First-principles data

[DFT (PBEsol)] orthorhombic Cu1 I1 In1 P1 (I2₁2₁2₁), +3% biaxial strain parallel to (100): energy relative to the unstrained cell = 6.513 meV/atom, mean in-plane stress, positive in tension = 1.315 GPa
[PET-OMat-S+D3(BJ) (machine-learned potential)] orthorhombic copper cobalt tin sulfide (Fmm2), -1% biaxial strain parallel to (001): energy relative to the unstrained cell = 0.991 meV/atom, mean in-plane stress, positive in tension = -0.801 GPa
[DFT (PBEsol)] orthorhombic Cu2 K1 Se4 Ta1 (Ama2), +1% biaxial strain parallel to (010): energy relative to the unstrained cell = 0.446 meV/atom
[PET-OMAD-S (machine-learned potential)] cubic cesium antimonide, +1.2% uniaxial strain parallel to [110]: energy relative to the unstrained cell = -1.040 meV/atom, uniaxial stress, positive in tension = -0.108 GPa
[DFT (PBEsol)] NaLaTi2O6 (I-42m), +4.5% shear strain between [110] and [001]: energy relative to the unstrained cell = 6.699 meV/atom, shear stress = 4.269 GPa
[DFT (PBEsol)] L12 LaSn3 (Pm-3m), +2.25% uniaxial strain along [001]: energy relative to the unstrained cell = 2.601 meV/atom, uniaxial stress, positive in tension = 1.257 GPa
[DFT (PBE)] Chevrel-phase Mo₆AgS₈, -0.75% uniaxial strain parallel to [11̄00]: energy relative to the unstrained cell = 0.255 meV/atom, uniaxial stress, positive in tension = -0.520 GPa
[DFT (r2SCAN)] α-bismuth triborate (C2), -2.4% uniaxial strain parallel to [001]: energy relative to the unstrained cell = 2.825 meV/atom, uniaxial stress, positive in tension = -3.361 GPa
[MACE-MPA-0 (machine-learned potential)] triclinic H4 Na2 Ni1 O10 Se2 (P1̄), -2% biaxial strain parallel to (100): energy relative to the unstrained cell = 2.364 meV/atom, mean in-plane stress, positive in tension = -1.700 GPa
[SevenNet-0 (machine-learned potential)] CrTiHfN3 (P3m1), -2% biaxial strain in the (0001) plane: energy relative to the unstrained cell = 9.777 meV/atom, mean in-plane stress, positive in tension = -7.503 GPa
[PBE+D3(BJ)] rhombohedral Sb2 Se1 Te2 (R3m), -1.6% biaxial strain parallel to (0001): energy relative to the unstrained cell = 3.788 meV/atom, mean in-plane stress, positive in tension = -1.288 GPa
[DFT (PBEsol)] trigonal Ge2 Si3 Sn1 (P3m1), +0.75% uniaxial strain parallel to [11̄00]: energy relative to the unstrained cell = 0.367 meV/atom, uniaxial stress, positive in tension = 0.816 GPa
[DFT (PBE)] rhombohedral Al1 In1 N1 Sb1 (R3m), -2.25% uniaxial strain parallel to [11̄00] (remark: doubtful): energy relative to the unstrained cell = 0.890 meV/atom
[DFT (PBE)] Cd5Hg3S7Se (R3m), +1.5% uniaxial strain along [0001]: energy relative to the unstrained cell = 1.182 meV/atom, uniaxial stress, positive in tension = 0.958 GPa
[CHGNet 0.3.0 (machine-learned potential)] Hf1 Mo1 Te4, 2D sheet, ε_biax = +0.8% in plane: energy relative to the unstrained cell = 0.500 meV/atom, mean in-plane stress, positive in tension = 0.253 N/m
[PBE+D3(BJ)] monoclinic S1 Se2 (C2), -3% biaxial strain parallel to (001): energy relative to the unstrained cell = 3.913 meV/atom, mean in-plane stress, positive in tension = -0.873 GPa
[PET-OMAD-S (machine-learned potential)] NbMo (Cmm2), -1.5% biaxial strain in the (001) plane, other dimensions held: energy relative to the unstrained cell = 10.52 meV/atom, mean in-plane stress, positive in tension = -7.064 GPa
[SevenNet-0+D3(BJ) (machine-learned potential)] h-barium titanate, -1% uniaxial strain parallel to [0001]: energy relative to the unstrained cell = 0.991 meV/atom, uniaxial stress, positive in tension = -2.390 GPa
[GFN1-xTB (tight binding)] HfTi3O8 (P2/m), +1.2% biaxial strain in the (001) plane: energy relative to the unstrained cell = 2.075 meV/atom, mean in-plane stress, positive in tension = 2.841 GPa
[MACE-MPA-0+D3(BJ) (machine-learned potential)] orthorhombic Mn2 Se1 Te1 (C222), -1% uniaxial strain parallel to [001] (remark: doubtful): energy relative to the unstrained cell = 0.237 meV/atom, uniaxial stress, positive in tension = -0.272 GPa
[DFT (r2SCAN)] orthorhombic Mo1 O6 W1 (Imma), ε = +1.5% along [010], all other strain components zero (remark: doubtful): energy relative to the unstrained cell = 4.632 meV/atom
[PET-OMAD-S+D3(BJ) (machine-learned potential)] SrMg2Bi2 (P-3m1), -1.2% uniaxial strain along [11-20]: energy relative to the unstrained cell = 0.767 meV/atom, uniaxial stress, positive in tension = -0.666 GPa
[rigid-ion Morse (force field)] rhombohedral Mg3 O5 Zn2 (R3̄m), applied [11̄00]–[112̄0] shear of +3.38%: energy relative to the unstrained cell = 3.539 meV/atom, shear stress = 3.595 GPa
[PBEsol+D3(BJ)] rhombohedral bismuth selenide, +0.8% biaxial strain parallel to (0001): energy relative to the unstrained cell = 0.876 meV/atom, mean in-plane stress, positive in tension = 0.683 GPa
[PET-OMAD-S (machine-learned potential)] orthorhombic Bi1 Hf2 K1 O6 (Amm2), +4.5% biaxial strain parallel to (001): energy relative to the unstrained cell = 47.61 meV/atom, mean in-plane stress, positive in tension = 11.57 GPa
[MACE-MPA-0 (machine-learned potential)] M'-YTaO4 (P2/c), +0.8% biaxial strain in the (001) plane: energy relative to the unstrained cell = 1.043 meV/atom, mean in-plane stress, positive in tension = 1.602 GPa
[DFT (PBEsol)] orthorhombic Hg1 Mg1 Te3 Zn1 (Imm2), +1% uniaxial strain parallel to [010]: energy relative to the unstrained cell = 0.409 meV/atom, uniaxial stress, positive in tension = 0.439 GPa, hole mass (harmonic mean over directions) = 0.157 m_e
[DFT (PBE)] orthorhombic Bi2 Pb1 Pt4 Sb1 (Pmm2), +3% biaxial strain parallel to (001) (remark: doubtful): energy relative to the unstrained cell = 17.04 meV/atom
[MACE-MPA-0 (machine-learned potential)] C15 YIr₂ (Fd3̄m), -0.5% biaxial strain parallel to (001): energy relative to the unstrained cell = 0.770 meV/atom, mean in-plane stress, positive in tension = -1.370 GPa
[Stillinger-Weber (force field)] trigonal Cd1 S2 Se2 Zn3 (P3m1), -1.2% uniaxial strain parallel to [11̄00]: energy relative to the unstrained cell = 0.867 meV/atom, uniaxial stress, positive in tension = -1.037 GPa
[MACE-MPA-0 (machine-learned potential)] tetragonal Al8 Co4 Hf1 (I4/mmm), +3% biaxial strain parallel to (110): energy relative to the unstrained cell = 20.65 meV/atom, mean in-plane stress, positive in tension = 7.603 GPa
[rev-vdW-DF2] PHF2 (P212121), -1% biaxial strain in the (001) plane: energy relative to the unstrained cell = 0.230 meV/atom, mean in-plane stress, positive in tension = -0.239 GPa